Formula & Space group & Theory & Calculated smallest direct gap [eV] \\
\hline
POF & P21 & M08-SO & 8.174 \\